Within DFT (r2SCAN), a neutral O interstitial in HfNb2B4 (space group Immm) (35-atom cell) is found to have an average DOS within approximately ±0.4 eV of the Fermi level of 0.184 states/eV per atom. Within DFT (LDA), Nb_Sn in tetragonal cobalt distannide (CoSn2) (space group I4/mcm) (6.25% Nb) is found to have an average DOS within approximately ±0.4 eV of the Fermi level of 0.618 states/eV per atom. Cu_Ti in hexagonal titanium(II) sulfide (TiS) (space group P63/mmc) (1 in 18) was studied in r²SCAN+SOC, where its average DOS within approximately ±0.4 eV of the Fermi level equals 0.655 states/eV per atom. Within DFT-PBEsol, neutral N_i in rhombohedral CaScS2 (space group R-3m) (28-atom cell) is found to have an average DOS within approximately ±0.4 eV of the Fermi level of 0.317 states/eV per atom. Within MS2, V (space group Im-3m) is found to have an average DOS within approximately ±0.4 eV of the Fermi level of 1.679 states/eV per atom. Pb substituting for Sb in Sc6SbS4 (space group P21/m) (1 in 4) was studied in r²SCAN+SOC, where its average DOS within approximately ±0.4 eV of the Fermi level equals 0.579 states/eV per atom. Ga_Zn in orthorhombic MgZnSn (space group Cmc21) (1 in 8) was studied in GAM, where its average DOS within approximately ±0.4 eV of the Fermi level equals 0.337 states/eV per atom. Neutral V_Ca (14-fold site) in orthorhombic Ca5Ga2Al (space group Fmmm) (32-atom cell) was studied in r²SCAN+SOC, where its average DOS within approximately ±0.4 eV of the Fermi level equals 0.730 states/eV per atom. monoclinic Sc5SeS5 (space group C2/m) was studied in DFT (r2SCAN), where its average DOS within approximately ±0.4 eV of the Fermi level equals 0.378 states/eV per atom. Within DFT (r2SCAN), Se_S (site 3 of 6) in trigonal HfTaSnS6 (space group P3m1) (1 in 24) is found to have an average DOS within approximately ±0.4 eV of the Fermi level of 0.230 states/eV per atom. Within hybrid DFT (HSE06), neutral V_W (next to 4 Ge and 6 Si) in tetragonal W2Mo2GeSi7 (space group P4mm) (48-atom cell) is found to have an average DOS within approximately ±0.4 eV of the Fermi level of 0.112 states/eV per atom. Neutral V_Sb in orthorhombic NiSbO2 (space group C2221) (32-atom cell) was studied in DFT-PBEsol, where its average DOS within approximately ±0.4 eV of the Fermi level equals 0.430 states/eV per atom, its spin polarisation in the vicinity of the Fermi level equals -20.70 %, its total magnetic moment per cell equals 10.29 μB and its maximum local spin moment equals 1.245 μB. Neutral V_Nb (14-fold site) in tetragonal Nb8Pd (space group I4/mmm) (27-atom cell) was studied in vdW-DF-cx, where its average DOS within approximately ±0.4 eV of the Fermi level equals 0.992 states/eV per atom. Nb_Ru in CsCl-type TiRu (25% Nb) was studied in DFT-PBEsol, where its average DOS within approximately ±0.4 eV of the Fermi level equals 0.845 states/eV per atom. cubic Pt3In7 (space group Im-3m) was studied in DFT (LDA), where its average DOS within approximately ±0.4 eV of the Fermi level equals 0.249 states/eV per atom. tetragonal Ta4VMo (space group I4/mmm) was studied in r²SCAN+D3(BJ)-ATM, where its average DOS within approximately ±0.4 eV of the Fermi level equals 1.189 states/eV per atom and its mixing enthalpy with respect to P4/mmm Ta2Mo and P4/mmm Ta2V equals 4.458 meV/atom.